{"formula": "hexagonal BaNi₃Ag₂", "sg": "P6/mmm, hexagonal", "xc": "MACE-MPA-0 (machine-learned potential)", "lowest zone-center optical phonon frequency (negative if imaginary) [cm-1]": 38.58}
{"formula": "cubic boron arsenide", "case": "(110) plane strained biaxially by +2%", "xc": "DFT (r2SCAN)", "lowest zone-center optical phonon frequency (negative if imaginary) [cm-1]": 661.5, "lattice thermal conductivity at 300 K, averaged over x, y and z [W/mK]": 1230, "Tr(κL)/3 at 300 K with zero isotopic mass variance [W/mK]": 1436, "measured": "unstrained BAs (cubic, F-43m): thermal conductivity = 1300 W/(m K)"}
{"formula": "hcp hafnium", "sg": "P6₃/mmc, hexagonal", "case": "(101̄0) plane strained biaxially by -0.5%", "xc": "HSEsol", "lowest zone-center optical phonon frequency (negative if imaginary) [cm-1]": 75.61}
{"formula": "trigonal SiGe", "sg": "P3m1, trigonal", "xc": "B3LYP", "lowest zone-center optical phonon frequency (negative if imaginary) [cm-1]": 64.10}
{"formula": "tetragonal LaAg₂Al₂", "sg": "I4/mmm, tetragonal", "case": "under 6 GPa", "xc": "HSEsol", "lowest zone-center optical phonon frequency (negative if imaginary) [cm-1]": 64.99}
{"formula": "trigonal In₅GaP₅As", "sg": "P3m1, trigonal", "xc": "PET-OMat-S (machine-learned potential)", "lowest zone-center optical phonon frequency (negative if imaginary) [cm-1]": 32.42}
{"formula": "rhombohedral TiRuO₃", "sg": "R3̄, rhombohedral", "xc": "hybrid DFT (HSE06)", "lowest zone-center optical phonon frequency (negative if imaginary) [cm-1]": 180.4}
{"formula": "stannite-type Cu₂CdSnTe₄", "case": "under uniaxial strain of +0.75% in the [100] direction", "xc": "PET-MAD-S 1.6 (machine-learned potential)", "lowest zone-center optical phonon frequency (negative if imaginary) [cm-1]": 45.78}